Calculated properties

Within r²SCAN+rVV10 with HSE06 band edges, cubic CaO (100) on top of cubic CaSe (100) is found to have a valence band lineup (film measured from the substrate) of -0.808 eV and a conduction band lineup (film measured from the substrate) of 1.66 eV. Within r²SCAN+rVV10 with HSE06 band edges, R-3c LaAlO3(10-14) on Pm-3m SrTiO3(110) is found to have a valence band lineup (film measured from the substrate) of -0.149 eV and a conduction band lineup (film measured from the substrate) of 1.76 eV. In the lab, the interface of SrTiO3 with LaAlO3 shows a valence band offset of 0.35 eV (SrTiO3's edge is the higher, LaAlO3 film grown by molecular beam epitaxy on SrTiO3, core-level photoemission). cubic NaCl (100) on top of rhombohedral NaLuS₂ (101̄4) was studied in r²SCAN+rVV10 with HSE06 band edges, where its valence band lineup (film measured from the substrate) equals -2.74 eV and its conduction band lineup (film measured from the substrate) equals 0.703 eV. cubic Na₂S (111) on top of hexagonal SrIn₂P₂ (0001), fit 3 was studied in r²SCAN+rVV10 with HSE06 band edges, where its valence band lineup (film measured from the substrate) equals -2.78 eV and its conduction band lineup (film measured from the substrate) equals -0.194 eV. P-4m2 Si3Ge(112) [diamond structure (110)] on R-3m KErTe2(10-14) was studied in r²SCAN+rVV10 with HSE06 band edges (remark: 4f levels left out), where its valence band lineup (film measured from the substrate) equals 0.331 eV and its conduction band lineup (film measured from the substrate) equals -0.491 eV. Within r²SCAN+rVV10 with HSE06 band edges, P-4m2 InGaP2(112) [zincblende (110)] on P-4m2 Si3Ge(112) [diamond structure (110)] is found to have a valence band lineup (film measured from the substrate) of -0.465 eV and a conduction band lineup (film measured from the substrate) of 0.490 eV. cubic MnSe (100) on top of rhombohedral Ba₂NF (101̄4) was studied in r²SCAN+rVV10 with HSE06 band edges, where its valence band lineup (film measured from the substrate) equals 1.25 eV and its conduction band lineup (film measured from the substrate) equals 1.61 eV. orthorhombic K₂Se₃ (110) on top of monoclinic BiVO₄ (110) was studied in r²SCAN+rVV10 with HSE06 band edges, where its valence band lineup (film measured from the substrate) equals 1.48 eV and its conduction band lineup (film measured from the substrate) equals -0.179 eV. Within r²SCAN+rVV10 with HSE06 band edges, SiC (110) [F4̄3m] on top of rhombohedral CaCN₂ (011̄2) is found to have a valence band lineup (film measured from the substrate) of 1.33 eV and a conduction band lineup (film measured from the substrate) of -1.30 eV. Within r²SCAN+rVV10 with HSE06 band edges, orthorhombic Ca₃AsN (110) on top of trigonal La₂O₃ (0001) is found to have a valence band lineup (film measured from the substrate) of 3.20 eV and a conduction band lineup (film measured from the substrate) of -0.441 eV. Within r²SCAN+rVV10 with HSE06 band edges, rhombohedral AlF₃ (112̄0) on top of cubic CaS (100) is found to have a valence band lineup (film measured from the substrate) of -5.89 eV and a conduction band lineup (film measured from the substrate) of 1.46 eV. tetragonal CuBSe₂ (103) on top of tetragonal CuGaS₂ (103) was studied in r²SCAN+rVV10 with HSE06 band edges, where its valence band lineup (film measured from the substrate) equals 0.485 eV and its conduction band lineup (film measured from the substrate) equals 0.646 eV. Within r²SCAN+rVV10 with HSE06 band edges, cubic CdSe (111)A on top of orthorhombic Ag₂BaSnSe₄ (100), fit 2 is found to have a valence band lineup (film measured from the substrate) of -1.19 eV and a conduction band lineup (film measured from the substrate) of -0.677 eV. Within r²SCAN+rVV10 with HSE06 band edges, Pnma PbBr2(001) on Pna21 CdP2(010) is found to have a valence band lineup (film measured from the substrate) of -2.09 eV and a conduction band lineup (film measured from the substrate) of -0.692 eV. orthorhombic Cu₂CdGeS₄ (110) on top of orthorhombic ZnGeN₂ (100) was studied in r²SCAN+rVV10 with HSE06 band edges, where its valence band lineup (film measured from the substrate) equals 0.500 eV and its conduction band lineup (film measured from the substrate) equals -1.07 eV. Fm-3m PbSe(100) on Fd-3m Ge(100) was studied in r²SCAN+rVV10 with HSE06 band edges, where its valence band lineup (film measured from the substrate) equals -0.390 eV and its conduction band lineup (film measured from the substrate) equals -0.750 eV. cubic ZnSe (110) on top of tetragonal CuInS₂ (110) was studied in r²SCAN+rVV10 with HSE06 band edges, where its valence band lineup (film measured from the substrate) equals -0.362 eV and its conduction band lineup (film measured from the substrate) equals 0.791 eV. Pm-3m SrTiO3(110) on Pnma LaScO3(100) was studied in r²SCAN+rVV10 with HSE06 band edges, where its valence band lineup (film measured from the substrate) equals 0.240 eV and its conduction band lineup (film measured from the substrate) equals -2.26 eV. chalcopyrite CaGeN₂ (001) on top of monoclinic InGa₃N₄ (010) [wurtzite (11-20)] was studied in r²SCAN+rVV10 with HSE06 band edges, where its valence band lineup (film measured from the substrate) equals -1.06 eV and its conduction band lineup (film measured from the substrate) equals 0.764 eV. Within r²SCAN+rVV10 with HSE06 band edges, rhombohedral B (112̄0) on top of cubic GaAs (110) is found to have a valence band lineup (film measured from the substrate) of 0.473 eV and a conduction band lineup (film measured from the substrate) of 1.22 eV. MoSi2-type OsAl₂ (110) on top of cubic GaAs (111)B was studied in r²SCAN+rVV10 with HSE06 band edges, where its valence band lineup (film measured from the substrate) equals 0.278 eV and its conduction band lineup (film measured from the substrate) equals 0.00617 eV. Within r²SCAN+rVV10 with HSE06 band edges, hexagonal InN (101̄0) on top of tetragonal MgF₂ (101) is found to have a valence band lineup (film measured from the substrate) of 4.40 eV and a conduction band lineup (film measured from the substrate) of -4.55 eV. Within r²SCAN+rVV10 with HSE06 band edges, ε-GaSe (0001) on top of tetragonal PbTiO₃ (100) is found to have a valence band lineup (film measured from the substrate) of 0.492 eV and a conduction band lineup (film measured from the substrate) of -0.585 eV. delafossite CuCrO₂ (11̄02) on top of cubic PbS (100) was studied in r²SCAN+rVV10 with HSE06 band edges, where its valence band lineup (film measured from the substrate) equals -0.768 eV and its conduction band lineup (film measured from the substrate) equals 2.05 eV.